When InScN2 [P3m1] is calculated with GGA-PBEsol, the effective mass of electrons is 0.20 m_e.